rhombohedral Al1 Ba1 Sr1 Zn1(11-20) surface (R3m, #160), d$_{slab}$ = 4.5 Å | DFT-HSE06 | calculated energy band gap 0.00 eV
Gd2Ni8SiGe (Immm) | HISS | calculated energy band gap 0.00 eV